First-principles data

- Si: the Si(001) surface with 2 Br and 2 Si added, structure df5ebd: PBEsol net change in energy since the start -0.31 eV